Calculated properties

At the HSE06 on r2SCAN geometries level, an O atom (neighbours Ga at 1.89 Å (which has 4 O), Ga at 1.97 Å (4 O), In at 2.16 Å (4 O); 2.27 Å from the defect) at an O vacancy (charge +2; the missing O was bonded to 2 In and 1 Ga; nearest metals Ga at 2.1 Å, In at 2.4 Å, In at 2.8 Å, Ga at 3.5 Å and In at 3.8 Å) in a-InGaZnO<sub>4</sub> model prepared by cooling at 270 K/ps (remark: such values missed their lab check; a learned potential made the glass; includes a lasting rearrangement of the glass) shows a quadrupole coupling C_Q of ¹⁷O of 3.68 MHz and a field-gradient asymmetry η of 0.50.